Crystal; Space group; Theory; Highest polar LO phonon frequency [1/cm]
patronite vanadium tetrasulfide; C2/c, no. 15; r2SCAN+rVV10 and PBEsol+U; 566
Tl2PbZrS4; C2/c, no. 15; r2SCAN and r2SCAN+rVV10; 317
MgCd7O8; P3m1; r2SCAN; 532
SbN2F5; Immm; r2SCAN and r2SCAN+rVV10; 739
Zn2TiF8; C2/m, no. 12; r2SCAN; 704
ZrSi2O6; C2/c; r2SCAN; 1186
AgGa(SeO4)2; C2/m, no. 12; r2SCAN; 966
InGaAsP; R3m, no. 160; r2SCAN and r2SCAN+rVV10; 342